Calculated properties

r2SCAN run on Ta7Co in Pm-3, +1.5% biaxial strain in the (001) plane finished: volumetric mass density = 15.61 g/cm^3, mean nearest-neighbour distance = 2.646 Å, minimum first-shell distance around Co = 2.865 Å, longest Co bond length in the first coordination shell = 2.927 Å, perpendicular strain ε_⊥ along the (001) normal = -1.267 %
r2SCAN run on rhombohedral Sc4Pt2PdLi in #166 finished: volumetric mass density = 7.915 g/cm^3, mean nearest-neighbour distance = 2.827 Å, a = 4.656 Å, c-axis length = 22.91 Å, average Li-site bond length (8 nearest neighbors) = 2.878 Å
r2SCAN run on rhombohedral Al6Sn5 in #167 finished: volumetric mass density = 4.536 g/cm^3, mean nearest-neighbour distance = 2.715 Å, a = 12.33 Å, c-axis length = 12.61 Å, average first-shell bond length around the Sn site = 2.785 Å
r2SCAN run on cubic RuSi in #225 finished: volumetric mass density = 7.476 g/cm^3, mean nearest-neighbour distance = 2.430 Å, a = 4.860 Å, closest interatomic contact involving ruthenium = 2.430 Å [measured: RuSi (FeSi type, P213): density = 8.25 g/cm³]
r2SCAN run on Pb7Bi2 in P-31m finished: volumetric mass density = 10.98 g/cm^3, mean nearest-neighbour distance = 3.477 Å, a = 6.207 Å, c-axis length = 8.470 Å, average Pb-site bond length (12 nearest neighbors) = 3.545 Å
r2SCAN run on monoclinic MgCdMo2O8 in #3 finished: volumetric mass density = 5.384 g/cm^3, mean nearest-neighbour distance = 1.873 Å, a = 4.859 Å, b = 5.817 Å, c-axis length = 4.982 Å, angle β between the conventional lattice vectors a and c = 90.52 deg
r2SCAN+D3(BJ) run on cubic PbF4 in #217, pressurized to 2 GPa finished: volumetric mass density = 7.204 g/cm^3 [measured: PbF4 (I4/mmm) at ambient pressure: density = 6.7 g/cm³]
r2SCAN+D3(BJ) run on triclinic AlTe2 in #2 finished: volumetric mass density = 4.722 g/cm^3, mean nearest-neighbour distance = 2.589 Å, a = 4.160 Å, b = 5.866 Å, c-axis length = 8.389 Å, average first-shell bond length around the Te site = 2.676 Å
PBEsol run on triclinic CuMnCl3I in #1 finished: volumetric mass density = 3.316 g/cm^3, mean nearest-neighbour distance = 2.281 Å, a = 6.014 Å, b = 6.042 Å, c-axis length = 6.301 Å, average Mn-site bond length (3 nearest neighbors) = 2.226 Å
r2SCAN run on Ta4Pd in I4/m finished: volumetric mass density = 15.77 g/cm^3, mean nearest-neighbour distance = 2.817 Å, a = 7.184 Å, c-axis length = 3.387 Å, average Pd-site bond length (8 nearest neighbors) = 2.850 Å
r2SCAN+D3(BJ) run on hexagonal AlP5N5As in #187 finished: volumetric mass density = 3.333 g/cm^3, mean nearest-neighbour distance = 1.992 Å, a = 3.379 Å, c-axis length = 16.47 Å, average P-site bond length (3 nearest neighbors) = 2.001 Å
r2SCAN run on trigonal CaBAsO5 in #152 finished: volumetric mass density = 3.693 g/cm^3, mean nearest-neighbour distance = 1.653 Å, a = 6.820 Å, c-axis length = 6.893 Å, average As-site bond length (4 nearest neighbors) = 1.696 Å [measured: CaBAsO5 (hexagonal): density = 3.7 g/cm³]
r2SCAN run on MgZrIrRh in P-42m finished: volumetric mass density = 10.50 g/cm^3, mean nearest-neighbour distance = 2.748 Å, a = 6.441 Å, c-axis length = 6.263 Å, average Ir-site bond length (8 nearest neighbors) = 2.764 Å
r2SCAN run on tetragonal Nb3Cr2 in #139 finished: volumetric mass density = 8.299 g/cm^3, mean nearest-neighbour distance = 2.657 Å, a = 3.111 Å, c-axis length = 15.82 Å, average first-shell bond length around the Nb site = 2.870 Å
r2SCAN run on monoclinic Ag2YGaGeO6 in #5 finished: volumetric mass density = 5.801 g/cm^3, mean nearest-neighbour distance = 1.987 Å, a = 5.350 Å, b = 9.326 Å, c-axis length = 6.309 Å, angle β between the conventional lattice vectors a and c = 99.11 deg
PBEsol run on tetragonal Ti2Fe2Rh2ZnAl in #115 finished: volumetric mass density = 8.188 g/cm^3, mean nearest-neighbour distance = 2.547 Å, a = 4.169 Å, c-axis length = 5.899 Å, average Zn-site bond length (8 nearest neighbors) = 2.562 Å